Na<sub>2</sub>ZnH<sub>4</sub> [I4/mmm, no. 139] by r2SCAN+rVV10 -> net spin moment 0.00 μB per atom
BaPd<sub>2</sub>H<sub>4</sub> [I4/mmm, no. 139] by PBEsol -> net spin moment 0.00 μB per atom
Cs<sub>4</sub>NaBi<sub>2</sub> [R-3m, no. 166] by r2SCAN+rVV10 -> net spin moment 0.00 μB per atom
NaLuO2 [R-3m] by r2SCAN -> net spin moment 0.00 μB per atom
CaBi [P63/mmc] by PBEsol -> net spin moment 0.00 μB per atom
BiSCl [Pmmn, no. 59] by HSE06+D3 -> net spin moment 0.00 μB per atom
BaCu<sub>2</sub>Ge<sub>2</sub> [I4/mmm, no. 139] by PBEsol -> net spin moment 0.00 μB per atom
LiAcTi2O6 [Pmm2] by r2SCAN+rVV10 -> net spin moment 0.00 μB per atom